Task: estimate the AM05 result for V(Sc)[0] (site 1 of 2) in Y2Sc4InN7 (C2/m) (simulation box of 42 atoms).
Answer: net spin magnetic moment per cell 0.976 Bohr magnetons and largest local spin magnetic moment μ_spin 0.082 Bohr magnetons

Task: estimate the r2SCAN result for a (001)-oriented surface of LaZn2In (Pmma) (film thickness 15.3 Å).
Answer: mean NN distance 2.800 angstrom, separation of the film's two opposite outermost atomic planes 12.97 angstrom and shortest nearest-neighbor distance 2.627 angstrom

Q: What does r2SCAN give for the (11-20) surface of hcp Au (P63/mmc) (8.6 Å film) (remark: doubtful: the k-mesh, or the interpolation on it, may be too coarse)?
A: The workfunction is 4.98 eV.
Measurements on Au (Fm-3m) find a work function of 5.32 eV.

Q: What does r2SCAN give for Te(Si) in barium silicide (P4_332) (substituted fraction x = 1/16)?
A: The cell parameter a is 6.831 angstrom, the average bond length at the dopant site (3 nearest neighbors) is 2.853 angstrom and the volume change per atom is 4.095 %.